DFT results

Task: estimate the RPBE//rev-vdW-DF2 result for CH2C(CH2)CH2O* + O* -> CH2C(CH2)CHO* + OH* on Ru (0001) (remark: not checked against measurements).
Answer: reaction energy at infinite separation of the adsorbed species 0.23 eV

Q: What does rev-vdW-DF2 give for AlH2I* → AlHI* + H* on Mo(110) (remark: this method puts whole depositions too far uphill; a bond is so stretched that an adsorbate may be little more than its pieces; an adsorbate has partly split)?
A: The reaction energy at infinite separation of the adsorbed species is -0.07 eV.